DFT results

According to HSE06 ΔSCF, an O atom (bonded to 3 Al at 1.78 to 2.00 Å; 6.4 Å from the defect's centre; 5.0 Å into the amorphous Al2O3 from the interface at the Ga face (0001) of Al0.25Ga0.75N) at an O vacancy (charge 0; 3.2 Å into the amorphous Al2O3 from the interface at the N face (000-1) of Al0.25Ga0.75N) in a stack of Al2O3/Al0.25Ga0.75N(0001) interface (remark: atoms' shifts narrowly missed their lab check; one small model of the interface; the glass has partly ordered) has an EB − ⟨EB⟩ for O 1s (average taken inside the amorphous Al2O3 without the defect) of -0.32 eV.

According to ωB97X-D3(BJ), gaseous CHF=CH⁻ (singlet, anion of: 2-fluorovinyl radical) has a min. signed Hirshfeld charge on one CH unit of -0.56 e, a maximum Hirshfeld partial charge among the CH groups of -0.18 e and a Hirshfeld charge on F of -0.26 e.

At the HSE06 ΔSCF on r2SCAN geometries level, V_O–S_O in wurtzite ZnO (P63mc) (charge +2, atom: S with 4 Zn at 2.21 to 2.28 Å, part of the defect) (remark: such values missed their lab check, which had only other elements) shows a S 2p core-level binding energy shift relative to substitutional S on the O site in charge state 0 of 1.08 eV.

According to r2SCAN-D4//ωB97X-D3(BJ) (ωB97X-V for some structures), WOCl4 + SiH4 → WO(SiH3)Cl3 + HCl (silylation, gas phase) (remark: not checked against measurements) has a H(TS) − H(separated reactants) at 298 K on the singlet (S = 0) surface of 120.8 kJ mol⁻¹.

According to rev-vdW-DF2, the transition state for diffusion of N into the ferromagnetic Co(0001) surface (2.1 N atoms per nm², between the lowest-energy site up to 2.15 Å below the surface and the lowest-energy site 2.15–4.3 Å below it) has a lower of the two N vibrational frequencies perpendicular to the path (host atoms fixed) of 752 cm⁻¹ and a N vib. freq. (fixed host, higher of 2 modes ⊥ to path) of 753 cm⁻¹.

At the rev-vdW-DF2 level, Br in place of one N atom 4.3 Å below the TiN(100) surface (remark: this method missed its lab check on pure metals) shows a substitution energy (Br taken from gaseous HBr minus ½ H2, N returned to gaseous NH3 minus 3/2 H2) of 6.47 eV.

At the dielectric-dependent range-separated hybrid r2SCAN level, substitutional Ge on the Te site in freestanding 2H-MoTe2 monolayer shows a favoured charge state q for EF in the middle of the gap of 0.00 e, a most positive thermodynamically stable charge of 1 e and a q_min (stable charge states) of -1 e.

At the ωB97M-V//ωB97X-D3(BJ) level, the gas-phase dissociation RhCp(PH3)⁻ → RhCp⁻ + PH3 (remark: not checked against measurements) shows an energy of dissociation at 0 K of 1.81 eV.